harmonic transition-state theory on rev-vdW-DF2 gives the splitting of an adsorbed H$_2$ molecule into 2 H adatoms on O-precovered Ru(0001), O coverage 7.9 nm⁻² (cell cross-section 1.02 nm^2) (remark: this method missed its lab check on clean surfaces' barriers) a log10 k$_f$(200 °C) in s⁻¹ of 11.9, a log10 k$_f$(300 °C) in s⁻¹ of 12.1, a log10 k$_f$(400 °C) in s⁻¹ of 12.2, a base-10 logarithm of the per-site reverse rate constant in s⁻¹ at 300 °C and unit coverages of 11.3 and a base-10 logarithm of the reaction probability per incident gas molecule at 300 °C, if not blocked by the layer of -0.3.
harmonic transition-state theory on r²SCAN+rVV10//rev-vdW-DF2 predicts that the reaction CH3OH* → CH3O* + H* on Mo(110) (remark: the same calculation in rev-vdW-DF2 missed its lab check on barriers) has a log10 k$_f$(200 °C) in s⁻¹ of 11.5, a log10 k$_f$(300 °C) in s⁻¹ of 11.7, a log10 k$_f$(400 °C) in s⁻¹ of 11.8, a base-10 logarithm of the per-site reverse rate constant in s⁻¹ at 300 °C and unit coverages of -3.1 and a log10 γ at 300 °C, γ = reaction probability per gas-surface collision of 0.0.
harmonic transition-state theory on rev-vdW-DF2 predicts that H$_2$* → 2 H* on CO-precovered Ir(111) (5.8 CO/nm²) (cell cross-section 1.03 nm^2) (remark: this method missed its lab check on clean surfaces' barriers; the saddle is mainly another motion than the bond's breaking) has a log10 k$_f$(200 °C) in s⁻¹ of 10.7, a log10 k$_f$(300 °C) in s⁻¹ of 10.9, a log10 k$_f$(400 °C) in s⁻¹ of 11.1, a base-10 logarithm of the per-site reverse rate constant in s⁻¹ at 300 °C and unit coverages of 7.0 and a base-10 logarithm of the reaction probability per incident gas molecule at 300 °C, if not blocked by the layer of -1.2.